DFT results

According to AM05, Br replacing S (Br_S) (site 1 of 3) in Rb2GeS3 [C2/m, No. 12] (5.56% Br doping) has a total spin moment ms of the cell of 1 Bohr magnetons and a largest local magnetic moment (spin contribution) of 0.270 Bohr magnetons.

At the TPSS level, Ga substituting for Si (next to 2 C) in Si4C3Ge [Pmm2] (1 in 16) (remark: doubtful: it includes the strain energy of another functional's geometry) shows a substitutional energy of -0.69 eV.

At the PBEsol level, zinc blende gallium mononitride(110) surface [F-43m, No. 216] (film 8.0 angstroms in thickness) shows an E_vac − E_VBM of 5.67 eV. Experimentally, GaN (P63mc) has an ionisation energy of 7.5 eV (p-type; sum of electron affinity and band gap).

According to r2SCAN, S substituting for As (next to 3 Al and 1 Ga) in Ga2AlAs3 [P21] (1 in 12) has a calculated largest eigenvalue gap in the neighborhood of the Fermi level of 1.165 eV and a calculated highest occupied to lowest unoccupied eigenvalue gap of 0.000 eV.

At the EAM (force field) level, Pt2AuAg(010) surface [C2/m, No. 12] (film 5.6 angstroms in thickness) shows a surface energy of 1.72 J m-2.

At the MACE-MPA-0 (machine-learned potential) level, Ti2MoAl(110) surface [Fm-3m, No. 225] (film 6.7 angstroms in thickness) shows a surface energy of 1.95 J m-2.

At the RPBE level, a neutral Al vacancy (V_Al) (site 2 of 2) in YScAl4N6 [Cm, No. 8] (36-atom supercell) shows a total spin moment ms of the cell of 3 Bohr magnetons and a largest local magnetic moment (spin contribution) of 0.453 Bohr magnetons.

According to r2SCAN, L10 CoNi(110) surface (film 8.6 angstroms in thickness) has a WF of 4.65 eV.

According to MACE-MPA-0 (machine-learned potential), neutral Ga on the Se site (Ga_Se) in ordered GaSe0.25S0.75 [P3m1, No. 156] ((0001) biaxial strain ε = -0.8%, 32-atom cell, relative to the pure elements) (remark: doubtful: it includes the strain energy of another functional's geometry) has a ΔEf of 2.66 eV.

At the PBEsol level, a neutral Co interstitial (Co_i) in CoNiSi4 [Pmmn, No. 59] (24-atom supercell) shows a maximum change in position of a host atom of 0.113 Å.

According to LDA, a sheet of Zr2PtSe2S4 has an E_vac − E_VBM of 6.22 eV.

At the PBE level, Fe3Co2Ni [P4/mmm, No. 123] shows an electronic DOS in a window of about ±0.4 eV centered on the Fermi energy of 0.979 states/eV per atom, a spin polarisation near the Fermi level of -67.38 % and a largest local magnetic moment (spin contribution) of 2.824 Bohr magnetons.